Simulation summary

Crystal  System  Theory  Remark  Result
reaction Co(acac)2* → Co(acac)* + acac* on Co/Si-terminated CoSi2(110)  acac: acetylacetonate  harmonic transition-state theory on RPBE//rev-vdW-DF2  -  log10 of the rate constant of the forward reaction in s⁻¹ at 200 °C 11.1; log10 of the rate constant of the forward reaction in s⁻¹ at 300 °C 11.5; log10 of the rate constant of the forward reaction in s⁻¹ at 400 °C 11.8; log10 of the site-normalized backward rate constant in s⁻¹ at unit coverages, 300 °C -1.8; log10 of the reactive uptake coefficient per gas-surface collision at T = 300 °C -8.0
dissociation of adsorbed MoF6 into adsorbed MoF5 and F on Si-precovered Mo(321) (5.4 Si atoms per nm²)  slab cell with a surface area of 1.11 nm²  harmonic transition-state theory on optB88-vdW//rev-vdW-DF2  the same calculation in rev-vdW-DF2 missed its lab check on clean surfaces' barriers; may be too fast, as any rise to the separated fragments isn't counted; further bonds break past the saddle  log10 of the rate constant of the forward reaction in s⁻¹ at 200 °C 8.6; log10 of the rate constant of the forward reaction in s⁻¹ at 300 °C 9.3; log10 of the rate constant of the forward reaction in s⁻¹ at 400 °C 9.8; log10 of the reactive uptake coefficient per gas-surface collision at T = 300 °C 0.0
reaction dmap* → CH3N(CH3)CH2C(CH3)O* + H* on Ni-terminated δ-Ni2Si(100) (axes b < a < c) precovered with 15.3 Si per nm²  1.05 nm² cell, dmap: 1-dimethylamino-2-propoxide  harmonic transition-state theory on RPBE//rev-vdW-DF2  a structure isn't fully relaxed  log10 of the rate constant of the forward reaction in s⁻¹ at 200 °C -6.3; log10 of the rate constant of the forward reaction in s⁻¹ at 300 °C -2.8; log10 of the rate constant of the forward reaction in s⁻¹ at 400 °C -0.4
elementary step HCOOH(ad) → COOH(ad) + H(ad) on acac-modified Ir(111) (ligand density 1.9 nm⁻²)  1.61 nm² cell, acac: acetylacetonate  harmonic transition-state theory on r2SCAN+rVV10//rev-vdW-DF2  the same calculation in rev-vdW-DF2 missed its lab check on clean surfaces' barriers  log10 of the rate constant of the forward reaction in s⁻¹ at 200 °C 7.5; log10 of the rate constant of the forward reaction in s⁻¹ at 300 °C 8.1; log10 of the rate constant of the forward reaction in s⁻¹ at 400 °C 8.6; log10 of the site-normalized backward rate constant in s⁻¹ at unit coverages, 300 °C -0.4
the reaction Hf(CH3)(Cp)* → Hf(CH3)* + (Cp)* on Hf/N-terminated HfN(100)  -  harmonic transition-state theory on RPBE//rev-vdW-DF2  DFT didn't follow the whole path  log10 of the rate constant of the forward reaction in s⁻¹ at 200 °C -7.2; log10 of the rate constant of the forward reaction in s⁻¹ at 300 °C -3.7; log10 of the rate constant of the forward reaction in s⁻¹ at 400 °C -1.3; log10 of the site-normalized backward rate constant in s⁻¹ at unit coverages, 300 °C 7.9
the reaction NH* → H* + N* on Al-terminated NiAl(100)  -  harmonic transition-state theory on RPBE//rev-vdW-DF2  -  log10 of the rate constant of the forward reaction in s⁻¹ at 200 °C -3.2; log10 of the rate constant of the forward reaction in s⁻¹ at 300 °C -0.3; log10 of the rate constant of the forward reaction in s⁻¹ at 400 °C 1.8; log10 of the site-normalized backward rate constant in s⁻¹ at unit coverages, 300 °C -2.8
CH3OH(a) → CH3O(a) + H(a) on the Al-terminated (10-11) face of Ni2Al3  -  harmonic transition-state theory on rev-vdW-DF2  this method missed its lab check on barriers  log10 of the rate constant of the forward reaction in s⁻¹ at 200 °C 11.6; log10 of the rate constant of the forward reaction in s⁻¹ at 300 °C 11.8; log10 of the rate constant of the forward reaction in s⁻¹ at 400 °C 12.0; log10 of the site-normalized backward rate constant in s⁻¹ at unit coverages, 300 °C -1.7; log10 of the reactive uptake coefficient per gas-surface collision at T = 300 °C 0.0
surface reaction cyclo[CH2CH2CH2CHCH]* -> cyclo[CH2CH2CHCHCH]* + H* on the (001) face of η2-CuAl, Al/Cu-terminated, in the b < c < a setting  -  harmonic transition-state theory on optB88-vdW//rev-vdW-DF2  the same calculation in rev-vdW-DF2 missed its lab check on barriers  log10 of the rate constant of the forward reaction in s⁻¹ at 200 °C 3.1; log10 of the rate constant of the forward reaction in s⁻¹ at 300 °C 4.8; log10 of the rate constant of the forward reaction in s⁻¹ at 400 °C 6.1; log10 of the site-normalized backward rate constant in s⁻¹ at unit coverages, 300 °C 5.8; log10 of the reactive uptake coefficient per gas-surface collision at T = 300 °C -0.7
*Zr(CH3)2 + *H → *Zr(CH3) + *CH4 on ZrAl3(110) (D0₂₃, Al-terminated)  -  harmonic transition-state theory on optB88-vdW//rev-vdW-DF2  the same calculation in rev-vdW-DF2 missed its lab check on barriers; the saddle is only one stage's, and another may be higher; DFT didn't follow the whole path  log10 k_fwd (s⁻¹ per site, unit coverages) at 200 °C 4.1; log10 k_fwd (s⁻¹ per site, unit coverages) at 300 °C 5.8; log10 k_fwd (s⁻¹ per site, unit coverages) at 400 °C 7.0; log10 of the site-normalized backward rate constant in s⁻¹ at unit coverages, 300 °C 4.8
surface reaction O2(ad) → 2 O(ad) on Ru(0001) with coadsorbed CH3 (5.9 nm⁻²)  slab cell with a surface area of 1.02 nm²  harmonic transition-state theory on rev-vdW-DF2  this method missed its lab check on clean surfaces' barriers; an adsorbed state may be short-lived  log10 of the rate constant of the forward reaction in s⁻¹ at 200 °C 12.6; log10 of the rate constant of the forward reaction in s⁻¹ at 300 °C 12.7; log10 of the rate constant of the forward reaction in s⁻¹ at 400 °C 12.8
CoH(PF3)4* → CoH(PF3)3* + PF3* on Co/Si-terminated CoSi(100) with 15.4 Si/nm² preadsorbed  slab cell with a surface area of 1.56 nm²  harmonic transition-state theory on RPBE//rev-vdW-DF2  the layer is metastable; a lower path, on which other bonds change too, may exist; the reactant is unbound in this method, so this means little  log10 of the rate constant of the forward reaction in s⁻¹ at 200 °C -3.4; log10 of the rate constant of the forward reaction in s⁻¹ at 300 °C -0.4; log10 of the rate constant of the forward reaction in s⁻¹ at 400 °C 1.7
dissociation of adsorbed cyclo[CCH(O)CHCHCH] into cyclo[C(O)CCHCHCH]* and H* on Cu(111)  -  harmonic transition-state theory on optB88-vdW//rev-vdW-DF2  the same calculation in rev-vdW-DF2 missed its lab check on barriers  log10 of the rate constant of the forward reaction in s⁻¹ at 200 °C 9.2; log10 of the rate constant of the forward reaction in s⁻¹ at 300 °C 10.0; log10 of the rate constant of the forward reaction in s⁻¹ at 400 °C 10.5; log10 of the site-normalized backward rate constant in s⁻¹ at unit coverages, 300 °C 7.9
reaction Ti(N(CH3)2)3(Cp)* → Ti(N(CH3)2)3* + (Cp)* on Si-terminated C54-TiSi2(111) precovered with 4.4 I per nm²  slab cell with a surface area of 1.82 nm²  harmonic transition-state theory on optB88-vdW//rev-vdW-DF2  the same calculation in rev-vdW-DF2 missed its lab check on clean surfaces' barriers; the layer rearranges into a higher form than its reference, and a lower one may exist; only an estimate, as no saddle converged; may be too fast, as any rise to the separated fragments isn't counted  log10 of the rate constant of the forward reaction in s⁻¹ at 200 °C -3.7; log10 of the rate constant of the forward reaction in s⁻¹ at 300 °C -1.2; log10 of the rate constant of the forward reaction in s⁻¹ at 400 °C 0.6; decadic logarithm of the reactive sticking coefficient at 300 °C in the absence of blocking by the layer -12.6
fluorine transfer from adsorbed SiHF2 to the Si-terminated HfSi(210) surface (b < c < a setting) to form adsorbed SiHF  -  harmonic transition-state theory on rev-vdW-DF2  this method missed its lab check on barriers  log10 of the rate constant of the forward reaction in s⁻¹ at 200 °C 10.3; log10 of the rate constant of the forward reaction in s⁻¹ at 300 °C 10.7; log10 of the rate constant of the forward reaction in s⁻¹ at 400 °C 11.0; log10 of the site-normalized backward rate constant in s⁻¹ at unit coverages, 300 °C 8.5
surface reaction SiBrCl_ads → SiCl_ads + Br_ads on tetragonal MoSi2(110) terminated by both Mo and Si atoms  -  harmonic transition-state theory on RPBE//rev-vdW-DF2  -  log10 of the rate constant of the forward reaction in s⁻¹ at 200 °C 11.6; log10 of the rate constant of the forward reaction in s⁻¹ at 300 °C 11.7; log10 of the rate constant of the forward reaction in s⁻¹ at 400 °C 11.8; log10 of the site-normalized backward rate constant in s⁻¹ at unit coverages, 300 °C 7.9
SiH3I* → SiH2I* + H* on the Sc/Si-terminated ScSi(010) surface (lattice constants c < a < b)  -  harmonic transition-state theory on r2SCAN+rVV10//rev-vdW-DF2  the same calculation in rev-vdW-DF2 missed its lab check on barriers; a pose with a barely broken bond is lower; the path may rise further; the barrier may be far too high, as the path may not begin at the reactant's lowest pose; it probably has a faster way to split; only an estimate, as no saddle converged  log10 of the rate constant of the forward reaction in s⁻¹ at 200 °C -0.6; log10 of the rate constant of the forward reaction in s⁻¹ at 300 °C 1.8; log10 of the rate constant of the forward reaction in s⁻¹ at 400 °C 3.5